Au2CoSn (space group F-43m) by optB88-vdW => density of states within about 0.2 eV of the Fermi energy 0.846 states/eV per atom, Fermi-surface average of v_F 3.578 10⁵ m/s, spin polarization around the Fermi energy -48.82 %, largest local spin magnetic moment μ_spin 1.172 μ_B
BaNbO6SrTa (space group F-43m, no. 216) by r2SCAN meta-GGA => density of states within about 0.2 eV of the Fermi energy 0.264 states/eV per atom
La2PdSb2 (space group P6_3/mmc, no. 194), at 1.5 GPa by DFT (PBEsol) => density of states within about 0.2 eV of the Fermi energy 0.211 states/eV per atom
Ge4La3Pd2 (space group C2/m, no. 12), +1% uniaxial strain along [010], other dimensions held by MVS => density of states within about 0.2 eV of the Fermi energy 0.471 states/eV per atom
Ta3Ti2W3 (space group Immm, no. 71), at 12 GPa by HSE06 hybrid DFT => density of states within about 0.2 eV of the Fermi energy 0.663 states/eV per atom
AlCuPd2 (space group P4/mmm, no. 123), on the lattice of Pd2CuIn by HSE06 hybrid DFT => density of states within about 0.2 eV of the Fermi energy 0.166 states/eV per atom, Fermi-surface average of v_F 6.465 10⁵ m/s
FeKP (space group P4/nmm, no. 129), at 1.5 GPa by TPSS => density of states within about 0.2 eV of the Fermi energy 0.545 states/eV per atom
SbSe3Sm4 (space group I4/mmm, no. 139), -3% biaxial strain in the (001) plane, other dimensions held by HSE06 hybrid DFT (remark: doubtful: the cells may be in different spin or electronic states, so their differences needn't come from the stated change) => density of states within about 0.2 eV of the Fermi energy 0.645 states/eV per atom, spin polarization around the Fermi energy 99.43 %, largest local spin magnetic moment μ_spin 5.760 μ_B
B3Hf2Nb2 (space group C2/m, no. 12) by optB88-vdW => density of states within about 0.2 eV of the Fermi energy 0.499 states/eV per atom
Y3AgO (space group P4/mbm), on the lattice of Y3CuO by v2-sregTM => density of states within about 0.2 eV of the Fermi energy 0.709 states/eV per atom
BaGe2PdSi (space group I4mm, no. 107), +1.5% biaxial strain in the (001) plane by r2SCAN meta-GGA => density of states within about 0.2 eV of the Fermi energy 0.379 states/eV per atom, strain energy 3.862 meV/atom, average in-plane stress (tensile positive) 2.020 GPa
Ge2Te (space group Cmcm, no. 63), on the lattice of Si2Te by HSE06 hybrid DFT => density of states within about 0.2 eV of the Fermi energy 0.096 states/eV per atom
Al2Au2Y (space group I4/mmm, no. 139) by GAM (remark: doubtful: it relaxed to a cell whose proportions differ from the given one's by over 8%) => density of states within about 0.2 eV of the Fermi energy 0.463 states/eV per atom
IrSn2 (space group Fm-3m, no. 225), +0.75% biaxial strain in the (110) plane by DFT (PBEsol) => density of states within about 0.2 eV of the Fermi energy 0.433 states/eV per atom, Fermi-surface average of v_F 7.517 10⁵ m/s, strain energy 0.691 meV/atom, average in-plane stress (tensile positive) 1.034 GPa
hexagonal InNi2 by M06-SX => density of states within about 0.2 eV of the Fermi energy 0.317 states/eV per atom
Pt (space group R-3m, no. 166) by r2SCAN+rVV10 => density of states within about 0.2 eV of the Fermi energy 1.697 states/eV per atom, Fermi-surface average of v_F 3.816 10⁵ m/s
GaNi4Pt4 (space group I4/mmm, no. 139) by r2SCAN meta-GGA => density of states within about 0.2 eV of the Fermi energy 0.717 states/eV per atom, spin polarization around the Fermi energy -54.15 %, G_VRH 91.35 GPa, VRH Young's modulus 241.6 GPa, elastic constant C11 366.0 GPa, elastic constant C12 133.8 GPa
Ag4Sc5Sn (space group P4/mmm, no. 123), on the lattice of Sc5Ag4Al by DFT (PBEsol) (remark: doubtful: the average over energy may be far from the value at the Fermi level itself, and can even change the other way) => density of states within about 0.2 eV of the Fermi energy 0.890 states/eV per atom
B3Nb5Ti (space group R3, no. 146), on the lattice of TiNb5C3 by DFT (PBEsol) => density of states within about 0.2 eV of the Fermi energy 0.600 states/eV per atom
Al6Ti (space group C2/m, no. 12) by DFT (PBEsol) => density of states within about 0.2 eV of the Fermi energy 0.688 states/eV per atom, G_VRH 28.53 GPa, VRH Young's modulus 77.48 GPa, ν_VRH 0.358, speed of sound (longitudinal, polycrystalline) 6.484 km s⁻¹, polycrystalline shear wave velocity 3.051 km s⁻¹
Co2Hf2InIr2Zn (space group P-4m2, no. 115) by DFT-LDA (remark: doubtful: it relaxed to a cell whose proportions differ from the given one's by over 8%) => density of states within about 0.2 eV of the Fermi energy 0.346 states/eV per atom, largest local spin magnetic moment μ_spin 0.000 μ_B
LaO6SbTa (space group P312, no. 149) by LAK => density of states within about 0.2 eV of the Fermi energy 0.448 states/eV per atom
Ag2Ba (space group P6/mmm, no. 191) by MS2 => density of states within about 0.2 eV of the Fermi energy 0.424 states/eV per atom, Fermi-surface average of v_F 5.771 10⁵ m/s
TlGaSTe (space group P3m1), +3% biaxial strain in the (0001) plane, other dimensions held by vdW-DF-C09 => density of states within about 0.2 eV of the Fermi energy 0.101 states/eV per atom, strain energy 10.65 meV/atom, average in-plane stress (tensile positive) 1.921 GPa